DFT results

The (001) surface of BeTlBr3 (space group C2/m) (5.4 Å film) was studied in HSE06, where its surface energy per unit area equals 0.01 J m-2.
A (110) slab of HfCrFeAl (space group F$\bar{4}$3m, No. 216) (8.6 Å thick) was studied in LDA (remark: doubtful: it includes the strain energy of another functional's geometry), where its surface energy per unit area equals 2.71 J m-2.
Within PBEsol, a (100) slab of Ag$_2$Al (space group C2/m, No. 12) (19.8 Å thick) is found to have a surface energy per unit area of 1.16 J m-2.
A (11$\bar{2}$0) slab of Hf$_6$InN (space group R$\bar{3}$, No. 148) (4.2 Å thick) was studied in HSE06 (remark: doubtful: it includes the strain energy of another functional's geometry), where its surface energy per unit area equals 2.00 J m-2.